Simulation summary

CuGeO3 in #14 by r2SCAN+U -> net magnetic moment μ 0.0 μB/atom
Zr6N5 in #12 by r2SCAN meta-GGA -> net magnetic moment μ 0.0 μB/atom
HfNb3 in Fm-3m by r2SCAN meta-GGA -> net magnetic moment μ 0.0 μB/atom
W3Tl2Te7I6 in #157 by r2SCAN+rVV10 -> net magnetic moment μ 0.0 μB/atom